B3LYP-D4/C-PCM run on first TS of the aqueous ScF2(H2O)-OSc(OH)2(H2O) + H3PO4 reaction (Sc-O bond breaking, cluster model of Sc2O3), 3 further explicit waters, etchant at 1 mol/L, a path on which the metal first binds the new group; at this point: Sc-O forms finished: Sc-O distance (bond to the leaving group) = 2.053 Å, magnitude of the imaginary frequency = 82 cm-1, Sc-O distance (forming bond) = 3.041 Å, angle between the forming bond and the bond to the leaving group = 78 degrees
B3LYP-D4/C-PCM run on third transition state for Sc–O bond cleavage in ScCl2(H2O)-OSc(OH)2(H2O) (Sc2O3 cluster model) by H3PO4 in water, 3 further explicit waters, etchant at 1 mol/L, a path on which the metal first binds the new group; at this point: Sc-O breaks finished: Sc-O distance (bond to the leaving group) = 3.106 Å, magnitude of the imaginary frequency = 119 cm-1
B3LYP-D4/C-PCM run on second transition state in the aqueous cleavage of the Sc-O bond of Sc(OH)2(H2O)-OSi(OH)3 (a cluster model of a silicate of Sc) by HF2⁻, 3 further explicit waters, etchant at 1 mol/L, a path on which the metal first binds the new group; at this point: Sc-F forms finished: Sc-O distance (bond to the leaving group) = 2.008 Å, magnitude of the imaginary frequency = 64 cm-1, Sc-F distance (forming bond) = 3.230 Å, angle between the forming bond and the bond to the leaving group = 75 degrees
ωB97X-D3(BJ) run on gaseous Sc(OEt)3, name: triethoxoscandium finished: Sc-O distance (center to ligand) = 1.879 Å, smallest O-Sc-O angle = 118 degrees, largest O-Sc-O angle = 121 degrees